When Au4W (I4/m) is calculated with MACE-MPA-0 (machine-learned potential), the formation enthalpy is 0.4 eV/atom.
When CaCu3Ge3O12Si (R-3) is calculated with r2SCAN, the formation enthalpy is -1.8 eV/atom.
We ran PET-MAD-S 1.6+D3(BJ) (machine-learned potential) on AlGa2In5Se6Te2 (Pm) and found that its formation enthalpy is -0.6 eV/atom.
When TaWMo2Ge4Si4 (Imm2) is calculated with LDA (remark: doubtful: it includes the strain energy of another functional's geometry), the formation enthalpy is -0.3 eV/atom.
We ran PBEsol on C2Ge3Si4Sn (Imm2) and found that its formation enthalpy is 0.3 eV/atom.
We ran LDA on RbCaCl3 (P4/mbm) (remark: doubtful: it includes the strain energy of another functional's geometry) and found that its formation enthalpy is -2.4 eV/atom.
When AgAu3La6 (Amm2) is calculated with r2SCAN, the formation enthalpy is -0.6 eV/atom.
We ran BEEF-vdW on Ti2Nb2GaC3 (P63/mmc) (remark: doubtful: it includes the strain energy of another functional's geometry) and found that its formation enthalpy is -0.7 eV/atom.
When orthorhombic Bi2O5Si (Cmc2_1) is calculated with PBEsol, the formation enthalpy is -1.9 eV/atom.
We ran SOGGA on Ni6Se2Sn (I4mm) (remark: doubtful: it includes the strain energy of another functional's geometry) and found that its formation enthalpy is -0.3 eV/atom.
We ran r2SCAN+D3(BJ)-ATM on AgIrO6Pt2 (R3) and found that its formation enthalpy is -0.4 eV/atom.
When Mo2S6Te2WZr (Cm) is calculated with rVV10, the formation enthalpy is -0.8 eV/atom.
We ran MACE-MPA-0 (machine-learned potential) on TlCuZrSe3 (Cmcm) and found that its formation enthalpy is -0.9 eV/atom.
We ran HSE06 on BiRu2Sc (Fm-3m) (remark: doubtful: it includes the strain energy of another functional's geometry) and found that its formation enthalpy is -0.5 eV/atom.
We ran r2SCAN on BiTeU (P4/nmm) (remark: doubtful: it includes the strain energy of another functional's geometry) and found that its formation enthalpy is -0.8 eV/atom.
When Y2CoInGa (Cm) is calculated with optPBE-vdW (remark: doubtful: it includes the strain energy of another functional's geometry), the formation enthalpy is -0.4 eV/atom.
When Mo4S2TeSe5 (Pm) is calculated with rVV10, the formation enthalpy is -0.6 eV/atom.
When Pb4S4SeSr (Imm2) is calculated with HSE06, the formation enthalpy is -0.9 eV/atom.
When Zn2Cd3HgS4Se2 (P1) is calculated with HSE06, the formation enthalpy is -0.7 eV/atom.
We ran r2SCAN on Au3CaSn3 (P2_1/m) and found that its formation enthalpy is -0.3 eV/atom.
We ran MACE-MPA-0 (machine-learned potential) on In2IrMg4Pd (P-6m2) and found that its formation enthalpy is -0.4 eV/atom.
We ran PET-MAD-S 1.6 (machine-learned potential) on ordered Ba0.875Ca0.125Pb2 (Pm) and found that its formation enthalpy is -0.6 eV/atom.
When BaInZn (C2/m) is calculated with PBEsol, the formation enthalpy is -0.3 eV/atom.
When Mg3Ag2Ga9 (C2/m) is calculated with HSE06 (remark: doubtful: it includes the strain energy of another functional's geometry), the formation enthalpy is -0.1 eV/atom.
When Pb3S4Zn (Pm-3m) is calculated with HSE06 (remark: doubtful: it includes the strain energy of another functional's geometry), the formation enthalpy is -0.4 eV/atom.
When CaIn2LaRh4 (P-6m2) is calculated with optB88-vdW (remark: doubtful: it includes the strain energy of another functional's geometry), the formation enthalpy is -0.5 eV/atom.
We ran r2SCAN on C2CrMo2N4Nb3 (Cm) (remark: doubtful: it includes the strain energy of another functional's geometry) and found that its formation enthalpy is -0.6 eV/atom.
We ran PBEsol on AgPd8Zn2 (Immm) and found that its formation enthalpy is -0.2 eV/atom.
When CuHf3 (P4/mmm) is calculated with rev-vdW-DF2 (remark: doubtful: it includes the strain energy of another functional's geometry), the formation enthalpy is -0.1 eV/atom.
We ran PBEsol+D3(BJ) on Al6P5Sb (C2) (remark: doubtful: it includes the strain energy of another functional's geometry) and found that its formation enthalpy is -0.4 eV/atom.
We ran optPBE-vdW on HfSn6V6 (P6/mmm) (remark: doubtful: it includes the strain energy of another functional's geometry) and found that its formation enthalpy is -0.1 eV/atom.
When Mg2Pb3Se3Te2 (Imm2) is calculated with LDA (remark: doubtful: it includes the strain energy of another functional's geometry), the formation enthalpy is -0.6 eV/atom.